Compound & Space group & Case & Method & Remark & Result \\
\hline
Al$_8$Cu$_4$Th & I4/mmm & (101) facet & DFT (r2SCAN) & on the first side of (101), next to Al and Th & r2SCAN E$_{act}$ for surface dissociation of H$_2$ (gas-phase initial state) 0.244 eV; r2SCAN H$_2$* dissociation barrier 0.41 eV; r²SCAN transition state energy for dissociative chemisorption of H$_2$ 0.24 eV; r2SCAN final-state (FS) energy of H$_2$ split into neighbouring adsorbates -0.44 eV \\
InSc$_3$S & Pnma & (201) facet & DFT (r2SCAN) & on the In side of (201), with the saddle 0.33 eV below the gas & r2SCAN E$_{act}$ for surface dissociation of H$_2$ (gas-phase initial state) 0 eV \\